Calculations on the reaction RhCp(CO)2* → Rh(CO)2* + (Cp)* on Rh(100) with rev-vdW-DF2 (remark: this method puts whole depositions too far uphill; an adsorbate's ring lies on the surface, and has nearly left its metal) yield an energy of reaction with all species adsorbed separately of -0.82 eV.
With optB88-vdW//rev-vdW-DF2, we obtain for the surface step NiHCl* + H* ⟶ NiCl* + H2* on Ni2Al3(10-11) terminated by Al (remark: this method puts whole depositions too far uphill) an energy of reaction with all species adsorbed separately of 0.80 eV.
With r²SCAN+rVV10//rev-vdW-DF2, we obtain for Ir(acac)(CO)2(a) → Ir(acac)(CO)(a) + CO(a) at Ir(100) (acac: acetylacetonate) (remark: this method puts whole depositions too far uphill) an energy of reaction with all species adsorbed separately of -0.86 eV.
Calculations on the reaction Mo(CH2CHCH2)Cp(CO)2* + H* → Mo(CH2CHCH2)(CO)2* + CpH* on Mo(111) with RPBE//rev-vdW-DF2 (remark: this method puts whole depositions too far uphill) yield an energy of reaction with all species adsorbed separately of -0.35 eV.
Calculations on the reaction O-H* + InMe3 → O-InMe2* + CH4 (first ligand exchange) on dried amorphous SiO2, with strained, exposed Si and 1.4 free OH per nm² (1.45 nm² cell) with r²SCAN+rVV10 (remark: not checked against measurements; one patch of a glass that a learned potential made) yield an overall reaction energy ΔE (isolated reactants → isolated products) of -1.72 eV, a reaction energy from isolated reactants to adsorbed products (before desorption) of -1.88 eV and a desorption energy of the gaseous byproduct of 0.16 eV.
With rev-vdW-DF2, we obtain for breakdown of CHNC already adsorbed on Al/Ru-terminated RuAl(110) into CH* and CN* (remark: not checked against measurements) an energy of reaction with all species adsorbed separately of -0.97 eV.
Calculations on the reaction Al(C2H5)(Cp)* → Al(C2H5)* + (Cp)* on Al/Cu-terminated θ-CuAl2(101) with r²SCAN+rVV10//rev-vdW-DF2 (remark: this method puts whole depositions too far uphill) yield an energy of reaction with all species adsorbed separately of -0.16 eV.
Calculations on the elementary step tmeda* → CH3N(CH2)CH2CH2N(CH3)CH3* + H* on the Co/Si-terminated (110) surface of CoSi2 (tmeda: tetramethylethylenediamine) with rev-vdW-DF2 (remark: not checked against measurements) yield an energy of reaction with all species adsorbed separately of -0.02 eV.